DFT results

Task: estimate the r²SCAN result for ZrOS(001) surface (space group Pnma, #62).
Answer: surface energy 0.43 J/m2

Task: estimate the r²SCAN result for Mn2Ru3Sn (space group P-3m1).
Answer: volume 14.5 Å³/atom

Task: estimate the r²SCAN+rVV10 result for WC-type TaAs.
Answer: formation energy -0.66 eV/atom

Q: What does r²SCAN+U+rVV10 give for bismuth cobalt gallium oxide (Bi2Co2Ga2O9) (space group Pbam, #55) (no spin)?
A: The calculated least direct gap is 2.10 eV.

Task: estimate the r²SCAN+U result for RhVOF4 (space group P-1, #2).
Answer: formation energy -2.38 eV/atom

Q: What does r²SCAN give for manganese ruthenium iridium silicide (Mn3RuIr2Si3) (space group Amm2, #38)?
A: The formation energy is -0.63 eV/atom.

Q: What does r²SCAN give for PtHfIrO6 (space group P21/c)?
A: The net magnetic moment is 0.02 μB/atom.

Task: estimate the r²SCAN result for rutile VO2.
Answer: shear modulus 121 GPa and Young's modulus 312 GPa

Task: estimate the r²SCAN+rVV10 result for Zn2CrS4 (space group Fd-3m).
Answer: formation energy -0.60 eV/atom

Task: estimate the r²SCAN result for Ag7Mg7Fe3AlO3F27 (space group P3).
Answer: gain of a non-collinear order over the lowest collinear one 19.6 meV per magnetic atom, gain of a non-collinear order with the crystal held 26.5 meV per magnetic atom, gain of a non-coplanar order over the lowest flat or collinear one 0.0 meV per magnetic atom, gain of the lowest order found, collinear or not, over the try's own 19.6 meV per magnetic atom, angle between the nearest spins that lie on no one line 120 ° and net moment per magnetic atom with spins free to turn 0.00 μB

Q: What does HSE06 give for zinc ruthenium selenide (Zn3RuSe8) (space group R-3, #148)?
A: The calculated least direct gap is 1.07 eV.

Task: estimate the r²SCAN result for NaSrGeNbO6 (space group R3, #146).
Answer: formation energy -2.61 eV/atom

Q: What does r²SCAN+U give for magnesium cobalt palladium oxide (MgCoPdO3) (space group C2/c, #15)?
A: The density is 6.56 g/cm³, the energy above competing phases is 53 meV/atom and the states at Fermi level is 0.08 per eV per atom.

Q: What does r²SCAN give for TaV4B4 (space group I4/mmm)?
A: The net magnetic moment is 0.00 μB/atom.

Q: What does r²SCAN give for the Co-Ni-Al compound CoNi3Al4 (space group Im-3m, #229)?
A: The formation energy is -0.65 eV/atom.

Task: estimate the r²SCAN result for KBe5Al4B11O28(10-1) surface (space group P2, #3).
Answer: surface energy 1.43 J/m2

Q: What does r²SCAN+U give for K4AgCuGeF12 (space group I41md, #109)?
A: The density is 3.47 g/cm³ and the energy above competing phases is 25 meV/atom.

Task: estimate the r²SCAN+U result for manganese fluoride (MnF4) (space group Cmce, #64).
Answer: largest atomic moment 2.35 μB, magnetisation 0.00 T and lead of parallel spins over the best other order -10 meV per magnetic atom

Q: What does r²SCAN give for the Hf-V-Al compound HfV3Al12 (space group P42/mnm, #136)?
A: The bulk modulus is 125 GPa.

Task: estimate the r²SCAN+D4 result for Ge3Sb2Se3 (space group Pm-3m, #221).
Answer: volume 23.5 Å³/atom

Q: What does r²SCAN give for zinc gallium nitride (Zn3GaN3) (space group C2/c, #15)?
A: The net magnetic moment is 0.00 μB/atom.

Q: What does r²SCAN give for the Co-Rh-Be compound Co5Rh4Be3 (space group P4/mmm, #123)?
A: The bulk modulus is 219 GPa.

Q: What does r²SCAN+rVV10 give for titanium ruthenium sulfide (TiRuS3) (space group P6322, #182)?
A: The formation energy is -1.02 eV/atom.

Q: What does r²SCAN give for bismuth indium oxide (Bi3InO6) (space group R-3, #148)?
A: The bulk modulus is 69 GPa.